Calculated properties

## w-aluminum nitride, Hf-for-Al substitution (Hf_Al), charge 0, spin 1/2, about Cs symmetry, nucleus: Al with 4 N at 1.87 to 1.90 Å, 5.27 Å from the atom with the most spin
DD-PBE0 on HSE06 geometries results
quadrupole coupling eQVzz/h of ²⁷Al: 2.19 MHz
net spin on the atom (in its Voronoi cell): 0.007 electrons

## α-Al2O3 (R-3c), Zr on Al's site next to Zr on Al's site, charge -1, spin 1/2, about Ci symmetry, nucleus: Al with 6 O at 1.83 to 2.11 Å, 2.77 Å from the atom with the most spin, mean of 2 alike
DFT-HSE06 results
quadrupole coupling eQVzz/h of ²⁷Al: -8.08 MHz
field-gradient asymmetry η: 0.41
net spin on the atom (in its Voronoi cell): 0.002 electrons
net s spin on the atom (in its PAW sphere): 0.001 electrons
net p spin on the atom (in its PAW sphere): 0.001 electrons
net d spin on the atom (in its PAW sphere): 0.001 electrons